ZnAuSr [Pnma, No. 62] | r2SCAN | free-carrier plasma energy without interband screening 4.56 eV | minimum unscreened plasma energy over polarizations 3.35 eV | energy of the lowest plasmon mode 8.36 eV | quasi-static Q_LSPR (−ε_1/ε_2) at 633 nm 0.14 | solar absorptance at zero transmittance 36 % | visible light transmittance of a 10 nm film 28 %